Simulation summary

alpha-hafnium, (101̄1) face, outermost layer Hf, subsurface Hf by DFT (r2SCAN) => surface energy σ 1.96 J m-2
ordered Sc₀.₁₂₅Al₀.₈₇₅N (Cm, no. 8), (0 2 1) face, outermost layer Al₄N₃, subsurface N, from the bulk band edges by hybrid DFT (HSE06) => electron affinity χ 1.53 eV
Ba2Si3O8 (P21), O vacancy, site 2a at 0.5 0.36 0.71, in the growth that favours it most by r2SCAN with HSE06 band edges (remark: further charges may be stable) => formation energy (charge 0, Fermi level at VBM) 0.85 eV
LaNi2Ge2 (I4/mmm), (101) surface, ending in half a plane of La over Ni by DFT (r2SCAN) => electron work function 3.04 eV
BaSi₆ON₈ (Imm2, no. 44), O-site vacancy, under the most favorable growth conditions for the defect by r2SCAN with HSE06 band edges (remark: further charges may be stable) => defect formation energy with EF halfway between the VBM and CBM 0.53 eV
4H-silicon carbide (P6₃mc, no. 186), complex formed by an As dopant on a Si site and a Si-site vacancy by hybrid DFT (HSE06) (remark: As_Si–v_Si(+1) can rearrange into a lower defect; As_Si–v_Si(0) can rearrange into a lower defect; As_Si–v_Si can rearrange into a lower defect) => (+1/0) thermodynamic transition level above the valence band edge 0.79 eV, (+1/0) thermodynamic transition level below the conduction band edge 2.35 eV
ordered ZnTe₀.₂Se₀.₈ (I4̄m2, no. 119), (1110) face, outermost layer Zn₅TeSe₄, subsurface Zn₅TeSe₄ by DFT (r2SCAN) => outward relaxation of surface Se atoms relative to the slab center 0.11 Å, outward relaxation of surface Te atoms relative to the slab center 0.37 Å
α-manganese orthosilicate, (1 1 0) face, outermost layer 2 O, subsurface SiO by r2SCAN+U => calculated surface bandgap Eg 1.60 eV
strontium gallate (P2₁, no. 4), O self-interstitial by r2SCAN with HSE06 band edges => (+2/+1) thermodynamic transition level above the valence band edge 0.81 eV, (+2/+1) thermodynamic transition level below the conduction band edge 4.00 eV, (+1/0) thermodynamic transition level above the valence band edge 1.39 eV, (+1/0) thermodynamic transition level below the conduction band edge 3.42 eV, (0/-1) thermodynamic transition level above the valence band edge 2.82 eV, (0/-1) thermodynamic transition level below the conduction band edge 1.99 eV
BiCuW₂O₈ (P1̄, no. 2), N dopant on an O site, Wyck. 2i, x/a = 0.46, y/b = 0.3, z/c = 0.52 by DD-RSH-CAM (remark: further charges may be stable) => (0/-1) thermodynamic transition level above the valence band edge 2.25 eV, (0/-1) thermodynamic transition level below the conduction band edge 0.97 eV
sphalerite zinc telluride, H interstitial defect, under the most favorable growth conditions for the defect by r2SCAN+rVV10 with HSE06 band edges => defect formation energy with EF halfway between the VBM and CBM 2.17 eV
L12 LuAl3 (Pm-3m), (110) surface, ending in 2 Al over LuAl by DFT (r2SCAN) => electron work function 4.09 eV
La₃InO₆ (Cmc2₁, no. 36), Ni dopant on an In site by r2SCAN with HSE06 band edges => number of singly occupied orbitals in the +1 charge state 4, number of singly occupied orbitals in the 0 charge state 3, number of singly occupied orbitals in the -1 charge state 2, number of singly occupied orbitals in the -2 charge state 1, number of singly occupied orbitals in the -3 charge state 0.00
Ti₅Si₃C (P6₃/mcm, no. 193), (101̄0) face, outermost layer Si, subsurface Ti by DFT (r2SCAN) => outward relaxation of surface Si atoms relative to the slab center -0.04 Å
Mg4Te3S (Pmn21), (110) surface, ending in Te over Mg and Te, from the bulk band edges by r2SCAN+rVV10 => IP 6.28 eV
zinc-blende SiGe (F-43m), P on Ge's site next to interstitial F, an ordered alloy by DFT (r2SCAN) (remark: P_Ge–F_i(+2) can rearrange into a lower defect; at or just beyond a band edge in HSE06) => (+2/0) thermodynamic transition level above the valence band edge -0.22 eV